Calculated properties

DFT (r2SCAN) gives cubic BN (F-43m) with Si on 3.12% of the N sites (2.7×10²¹ cm⁻³) (periodic array of neutral dopants, at the undoped r2SCAN lattice, site symmetry 3m, no spin-orbit coupling) (remark: not checked against measurements; another form is close in energy, and other methods may prefer it) a theoretical lowest min.-spin in-gap IB mean energy, E − E_VBM of 1.89 eV, a theoretical bottom of the lowest minority-spin impurity band in the gap, above the valence band edge of 1.65 eV, a theoretical upper edge of the lowest minority-spin in-gap impurity band above the VBM of 2.15 eV, a filling fraction of the lowest-lying minority-spin impurity band within the gap of 100 %, a localisation on the Si atom of the lowest minority-spin in-gap impurity band of 27 % and a neighbor-atom character around Si of the lowest in-gap impurity band in the minority-spin channel of 32 %.